Calculated properties

r2SCAN+U gives NaPbMoF6 in P-31c a 2p-projected electron count per F site in the occupied bands of 5.6 and a VBM-referenced center of mass of the occupied F 2p partial DOS of -4.34 eV. r2SCAN meta-GGA gives InIrMg in P42/mmc a 5d-projected electron count per Ir site in the occupied bands of 8.4, an occupied Ir 5d band center relative to the Fermi level of -2.54 eV, a 5s-projected electron count per In site in the occupied bands of 1.4, an occupied In 5s band center relative to the Fermi level of -6.09 eV, a 5p-projected electron count per In site in the occupied bands of 2.4 and an occupied In 5p band center relative to the Fermi level of -3.13 eV.